Simulation summary

formula  system  functional  result
bimolecular oxidative-addition reaction between RhCl(CO)(g) and SiH2Cl2(g) producing Rh(SiH2Cl)Cl2(CO)(g)  -  ωB97X-D3(BJ)  Hirshfeld charge on the Rh in the first reactant 0.40 e; Si-Cl distance (reacting bond in the second reactant) 2.04 Å; Si-Cl Mayer bond order (reacting bond in the second reactant) 1.18; Hirshfeld charge on the Si in the second reactant 0.35 e
the gas-phase oxidative addition Rh(acac)(cod) + HCl → RhH(acac)(cod)Cl  acac: acetylacetonate, cod: 1,5-cyclooctadiene  ωB97X-D3(BJ)  Hirshfeld charge on the Rh in the first reactant 0.34 e; Cl-H distance (reacting bond in the second reactant) 1.28 Å; Cl-H Mayer bond order (reacting bond in the second reactant) 0.99; Hirshfeld charge on the Cl in the second reactant -0.13 e